DFT results

We ran DFT (r2SCAN) on Sr3Al3Ge2SbO14 [P321, no. 150] (calculated at 600 K) and found that its a-axis lattice thermal conductivity is 1.4 W/(m K), its b-axis lattice thermal conductivity is 1.4 W/(m K) and its c-axis lattice thermal conductivity is 1.8 W/(m K).